HSE run on Ta₂ZrBa₃O₉ (P4/mmm, no. 123), Cl atom occupying an O lattice site (Cl_O) (site 2 of 4), 1 in 18 finished: ΔE_sub = 4.9 eV
r²SCAN run on zinc metasilicate (Ibam, no. 72), Se atom occupying an O lattice site (Se_O) (site 1 of 3), 1 in 24 finished: ΔE_sub = 3.5 eV